DFT results

compound; space group; case; functional; DOS near E_F (about ±0.2 eV) [states/eV per atom]
germanium(IV) selenide; P3̄m1; 2D sheet, 1 layer; LDA; 0.361
Co₂NiSi₆; I4/mmm; -; r2SCAN+rVV10; 0.232